transition-state theory on optB88-vdW//r2SCAN+rVV10 run on a-Si3N4 with 4.3 NH2/nm² and 4.3 NH/nm², reaction N-H* + benzaldehyde → N-(benzaldehyde·H)*, 1.16 nm² surface unit cell, gas-phase pressure of 10 Pa (remark: r2SCAN+rVV10 missed its lab check on sticking probabilities; its edge-sharing tetrahedra may be unusually reactive; one patch of a glass that a learned potential made; the product can fall back, so it assumes a further step that takes 1 s; the slab has a lower form) finished: base-10 logarithm of the per-site net rate in s⁻¹ at 150 °C, assuming no competing reactions = -6.1, base-10 logarithm of the per-site net rate in s⁻¹ at 250 °C, assuming no competing reactions = -6.9, base-10 logarithm of the per-site net rate in s⁻¹ at 350 °C, assuming no competing reactions = -8.2, base-10 logarithm of the per-site net rate in s⁻¹ at 450 °C, assuming no competing reactions = -9.2
RPBE//r2SCAN+rVV10 run on initially bare Mo(100), after adsorbing 15.2 F per nm², reaction F(g) → F(surface), 0.79 nm² cell (remark: r2SCAN+rVV10 missed its lab check; r2SCAN+rVV10's magnetism here may be an artefact) finished: mean differential reaction energy over the range from zero to this coverage = -4.52 eV
LAK on r2SCAN geometries run on amorphous InGaZnO_x (In/Ga/Zn molar ratio 10/1/1), O atom (bonded to 3 In; to 3 In and 1 Zn without the defect; 3.06 Å from the defect) at interstitial H (charge +1; as a hydroxyl; nearest metals In at 2.6 Å, In at 2.6 Å, In at 3.0 Å, In at 3.1 Å and In at 3.2 Å) (remark: such values missed their lab check; a learned potential made the glass; includes a lasting rearrangement of the glass) finished: ¹⁷O C_Q = 2.65 MHz
DD-PBE0 on HSE06 geometries run on tetragonal O3SrTi (space group I4/mcm), point defect Cu_Ti, charge -2, spin 1/2, about C1 symmetry, nucleus: O with 1 Ti at 1.86 Å, 1 Cu at 1.98 Å and 4 Sr at 2.69 to 2.78 Å, 1.98 Å from the atom with the most spin, mean of 2 alike (remark: some of the distortion may be the host's own) finished: Fermi contact hyperfine coupling a_iso of ¹⁷O = -50.7 MHz, electron–nuclear dipolar coupling constant T for ¹⁷O (A∥ = A_iso + 2T) = -11.5 MHz, eQV_zz/h at the ¹⁷O nucleus = -2.36 MHz, atomic spin population (Voronoi partitioning) = 0.066 electrons
r2SCAN run on Sm-doped, O-deficient tetragonal Hf0.5Zr0.5O2 (P42/nmc) with Sm on 6.25% of cation sites and compensating vacancies on 1.56% of O sites, cell and ions relaxed to zero stress, single Hf15Zr15Sm2O63 SQS cell (remark: not checked against measurements; the tetragonal cell is distorted, and is tetragonal only on average) finished: smallest of the three pseudocubic lattice parameters = 5.116 angstrom, b_pc (a_pc ≤ b_pc ≤ c_pc) = 5.120 angstrom, long-axis lattice parameter of the pseudocubic cell = 5.204 angstrom
ωB97M(2) with measured sublimation enthalpies and rev-vdW-DF2's formation energy of the solid run on reaction 1/2 Co2(CO)8(g) + Si2H6(g) → CoSi2(s) + 4 CO(g) + 3 H2(g) (remark: the same calculation in ωB97M-V missed its lab check) finished: change in enthalpy on reaction, ΔH, at 298 K = 2.24 eV
LAK on r2SCAN geometries run on amorphous InGaZnO4 (cooled at 3 K/ps), O atom (bonded to 1 In, 1 Ga and 2 Zn; 3.17 Å from the defect) at interstitial H (charge -1; as a hydroxyl; nearest metals Ga at 2.4 Å, Zn at 2.5 Å, Ga at 2.5 Å, Zn at 2.7 Å and Zn at 2.8 Å) (remark: such values missed their lab check; a learned potential made the glass; it may ionize in a larger cell; metals trap two of the electrons, and in HSE06 such forms are almost never as stable as charge +1; includes a lasting rearrangement of the glass) finished: ¹⁷O C_Q = 1.83 MHz
HSE06 (relaxed in HSE06) run on interstitial chlorine in amorphous indium gallium zinc oxide (In:Ga:Zn = 2:3:1), Fermi energy at E_C, chemical potential set by ½Cl2 (remark: a learned potential made the glass; not checked against measurements) finished: formation energy standard deviation among defect sites, charge -1 = 0.47 eV
RPBE + transition-state theory with r2SCAN vibrations run on Al vacancy on Al/Cu-terminated θ-CuAl2(101), surface atoms repositioned to the most stable arrangement identified in the cell of the ideal termination (remark: the same calculation in r2SCAN missed its lab check on pure metals' adatoms; its lowest form is Al vacancy plus Al on Cu's site plus Cu on Al's site; this form of the face wouldn't be stable in equilibrium; the path runs obliquely to this direction) finished: log10 of the in-plane defect diffusivity perpendicular to [-1-11] in cm²/s at 300 °C = -6.4
DD-PBE0 on r2SCAN+rVV10 geometries run on anatase-phase TiO2 with 2 Ti replaced by Y and 2 O replaced by F in a cell of 8 formula units, minimum-energy configuration among those examined, no residual stress, sp. gr. P-1 (remark: not checked against measurements; the anatase cell is partly reconstructed) finished: calculated band gap E_g = 4.22 eV
a collision-limit estimate on ωB97M-V//PBE0-D3(BJ) run on gas-phase reaction MgCl(NHMe) → MgCl + NHMe (remark: not checked against measurements) finished: upper limit of log10 k∞ (k∞ in s⁻¹) at 200 °C = -16.5, upper limit of log10 k∞ (k∞ in s⁻¹) at 300 °C = -10.5, upper limit of log10 k∞ (k∞ in s⁻¹) at 400 °C = -6.3
r2SCAN run on an extra Na atom in amorphous Al3O3N, charge +1, mean over cells (remark: not checked against measurements; a learned potential made the glass; a lower path may be missing) finished: energy barrier to migrate 10 Å from the most stable site = 2.90 eV
ωB97M-V//ωB97X-D3(BJ) run on fragmentation of a free Mo(NH2) molecule into Mo⁺ + NH2⁻ by inelastic electron scattering (remark: not checked against measurements; a structure keeps a stray imaginary mode) finished: thermodynamic energy threshold E_thr at 0 K = 9.00 eV
r2SCAN+rVV10 run on MeOH adsorbed on fluorinated bixbyite Y2O3(111), with 3.1 bridging F per nm², non-dissociative adsorption, θ = 0.52 nm⁻² finished: adsorbate net charge from Bader analysis = -0.01 e, vacuum level shift ΔE_vac due to adsorption = -0.14 eV
r2SCAN run on N-doped amorphous In-Ga-O (one N_O, In:Ga = 3:1), O site with d(O–Ga) = 1.95 Å and d(O–In) = 2.14, 2.26, 2.45 Å in the defect-free cell, ε_F at CBM, μ = ½E(N2) and ½E(O2) (remark: a learned potential made the glass; not checked against measurements, and a related check on crystals missed; a single hole may be bound too weakly; one site in one model) finished: formation energy of the defect in the 0 charge state = 4.98 eV
B2GP-PLYP-D3(BJ)//ωB97X-D3(BJ) run on the gas-phase dissociative ionization e⁻ + PH2I → PH2 + I⁺ + 2 e⁻ (remark: not checked against measurements) finished: thermodynamic energy threshold E_thr at 0 K = 12.34 eV
DD-r2SCAN run on baddeleyite-type HfO2, point defect F_i, net magnetization 1 μB (q = 0), 0 μB (q = -1), metastable geometry for q = 0 (remark: the host also self-traps holes; such values missed their lab check) finished: vertical emission energy for radiative hole capture at charge state -1 = 0.24 eV, vertical excitation energy from the VBM to the defect level, initial charge state 0 = 3.44 eV
ωB97X-D3(BJ) run on transition state of the gas-phase oxidative addition RhCp(CO) + H2O → RhHCp(OH)(CO), singlet pathway finished: r(O–H) for the bond being broken = 1.47 angstrom, O–H Mayer BO (bond being broken) = 0.29, forming Rh–O bond length = 2.08 angstrom, Mayer bond order between the bond-forming Rh and O atoms = 0.57, forming Rh–H bond length = 1.57 angstrom, Mayer bond order between the bond-forming Rh and H atoms = 0.64
r2SCAN run on Ge, point defect H_Ge, relaxed off-site H, interstitial–vacancy-like configuration, defect charge -3 (remark: rough, as its electronic state depends on the k-points) finished: H off-site displacement Δr = 1.02 angstrom
ωB97M-V//ωB97X-D3(BJ) run on gas-phase dissociative ionization e⁻ + Ru(EtCp)Me → RuMe⁺ + EtCp + 2 e⁻ (remark: not checked against measurements; a ground state's spin is unsure) finished: thermodynamic energy threshold E_thr at 0 K = 11.40 eV
B3LYP-D4/C-PCM with no outer waters run on water-solvated [Hf(HPO4)(H2PO4)(OH)(H2O)3] complex, pentagonal bipyramidal, singlet, ligand bound by 3 phosphoryl O, protonated at phosphoryl O ×3; ligand, in any protonation state: phosphate finished: shortest bond length from Hf to the ligand's phosphoryl O = 2.131 Å, longest bond length from Hf to the ligand's phosphoryl O = 2.156 Å, Hf–O distance to the hydroxido ligand = 1.948 angstrom, shortest Hf–OH2 bond length = 2.258 angstrom, longest Hf–O(aqua) distance = 2.320 angstrom
B3LYP-D4/C-PCM run on second transition state in the aqueous cleavage of the Si-N bond of Si(OSiH3)(NH2)2-NHSiH3 (a cluster model of silicon oxynitride) by acid hydrolysis with H3O⁺, 3 further explicit waters, etchant at 1 mol/L, associative path; at this point: H transfer finished: Si–N distance to the leaving group = 1.728 angstrom, magnitude of the imaginary frequency ν‡ = 533 1/cm
HSE06 run on HfO4Si (space group I4_1/amd), point defect F_O, charge 0, spin 1/2, about Cs symmetry, nucleus: O with 1 Si at 1.64 Å and 2 Hf at 2.10 to 2.29 Å, 2.85 Å from the atom with the most spin, mean of 2 alike (remark: this charge is never the stable one) finished: smallest-magnitude principal value of the ¹⁷O hyperfine tensor = -36.6 MHz, ¹⁷O principal hyperfine coupling constant (middle by magnitude) = -36.7 MHz, ¹⁷O HFC principal value A_ii (greatest in magnitude) = -67.6 MHz, A_iso^core(¹⁷O) = 7.77 MHz
optB88-vdW//rev-vdW-DF2 run on CCHCHC on Rh(111) (remark: the same calculation in rev-vdW-DF2 missed its lab check) finished: formation energy referenced to gas-phase CH4 and H2 = 4.14 eV